Calculated properties

At the GGA-PBEsol level, LaAg2Pt3 (Cmmm) shows a ρ(300 K) of 19 μΩ cm. At the GGA-PBEsol level, Ta₃TiW₄ (P4/mmm, tetragonal) shows a ρ(300 K) of 11 μΩ cm. At the r²SCAN level, β-Sn (uniaxial ε_[100] = -3.6%, ε⊥ = 0) shows a ρ(300 K) of 10 μΩ cm. In the lab, unstrained Sn (I41/amd) shows a resistivity of 11.5 μΩ cm (293 K, bulk). According to GGA-PBEsol, Sr₂Pt₂In (Immm, orthorhombic) has a ρ(300 K) of 24 μΩ cm. At the r²SCAN level, NbAu (Pmma, orthorhombic) shows a ρ(300 K) of 19 μΩ cm. At the GGA-PBEsol level, Ba₂CuAu (R3m, rhombohedral) shows a ρ(300 K) of 30 μΩ cm. According to r²SCAN, HfZrN₂ (Pmma, orthorhombic) has a ρ(300 K) of 19 μΩ cm. At the GGA-PBEsol level, V₃Al (P4/mmm, tetragonal) shows a ρ(300 K) of 32 μΩ cm. At the r²SCAN level, infinite-layer SrCuO₂ (P4/mmm, tetragonal) (uniaxial ε_[110] = +3.6%, ε⊥ = 0) shows a ρ(300 K) of 16 μΩ cm. According to GGA-PBEsol, Ba₃Sr (I4/mmm, tetragonal) has a ρ(300 K) of 76 μΩ cm. According to GGA-PBEsol, ZrAl₂Si (I-4m2, tetragonal) has a ρ(300 K) of 30 μΩ cm. According to GGA-PBEsol, W2TaMo3 (Cmm2) has a ρ(300 K) of 6 μΩ cm.